Computed values

Q: What does r²SCAN give for HfFePtSi₂ (#119)?
A: The DOS within ~0.2 eV of E_F is 0.394 states/eV per atom, the VRH shear modulus G is 103.0 GPa, the VRH Young's modulus is 265.4 GPa, the C11 is 321.9 GPa, the C12 is 154.5 GPa and the C13 is 136.8 GPa.

Q: What does PET-OMat-S (machine-learned potential) give for Hg₂Be₂S₃Te (#99)?
A: The mean atomic volume is 20.9 A^3/atom.

Task: estimate the rSCAN result for cadmium thioindate (#166).
Answer: calculated min. direct gap 1.358 eV
When CdIn2S4 (Fd-3m) is measured, the smallest direct gap is 2.62 eV (300 K, absorption).

Q: What does r²SCAN give for TaCo2In (P4/mmm)?
A: The net magnetization is 0.53 μB/atom.

Q: What does LDA give for MgZnSe₂ (#160) (+1.6% biaxial strain in the (10-10) plane)?
A: The electron effective mass is 0.12 mₑ.

Q: What does PET-MAD-S 1.6 (machine-learned potential) give for LaRuSn (#129)?
A: The heat of formation is -0.61 eV atom⁻¹.

Task: estimate the vdW-DF-C09 result for Hg₂Zn₂S₃Te (#8).
Answer: mean atomic volume 24.8 A^3/atom

Q: What does GGA-PBEsol give for Cu₄Ni₂SiGeO₁₀ (#8) (+1.5% uniaxial strain along [001]) (remark: doubtful: two programs disagree under PBEsol)?
A: The DOS within ~0.4 eV of E_F is 0.338 states/eV per atom.